DFT results

LAK on r²SCAN geometries predicts that an In atom (bonded to 5 O at 2.09 to 2.25 Å) in amorphous indium zinc oxide with an atomic In:Zn ratio of 2:1 (sample 6, generated by quenching, no defect introduced) (remark: such values missed their lab check, which had only other elements; a learned potential made the glass) has a ¹¹⁵In NMR quadrupolar coupling parameter C_Q of -218 MHz.